First-principles data

## α-Al2O3 (R-3c), C on Al's site next to C on Al's site, charge +2, atom: Al with 6 O at 1.79 to 2.26 Å, 3.1 Å from the defect
r²SCAN ΔSCF results
remark: such values missed their lab check, which had only other elements
Al 2p binding energy shift with respect to the pristine bulk: 0.80 eV
initial-state term of ΔE_B(Al 2p) (defective minus perfect crystal): 0.78 eV
ΔE_B(Al 2p) due to final-state effects (vs. the pristine host): 0.02 eV

## Al₂O₃ film on the Al₀.₂₅Ga₀.₇₅N(0001) substrate, mean line of the regular Al atoms inside the amorphous Al2O3 in a stack
HSE06 ΔSCF results
remark: one small model of the interface; the glass has partly ordered; the frozen core made Al's shifts 12% off in test molecules; includes this model's interface dipole
Al 2p CLS vs. mean BE inside Al₀.₂₅Ga₀.₇₅N: 1.28 eV

## wurtzite AlN, Va_N, charge -1, atom: Al with 3 N at 1.90 to 1.94 Å, 1.9 Å from the defect
HSE06 ΔSCF on r²SCAN geometries results
remark: such values missed their lab check, which had only other elements; the ground state's spin is unsure
Al 2p binding energy shift with respect to the pristine bulk: -1.27 eV